Computed values

| formula | system | method | remark | energy change per molecule on reaction of the gas with the uncoated surface (negative if energy is released) [eV] | work function of the bare surface [eV] |
|---|---|---|---|---|---|
| bare Cu(100) | ordered monolayer of the alkyne C14H26 (R-C≡CH → RCC* + ½ H2, R = dodecyl), 3.94 molecules per nm², 1 per cell | r2SCAN+rVV10 on rev-vdW-DF2 geometries | not checked against measurements | -2.40 | 4.69 |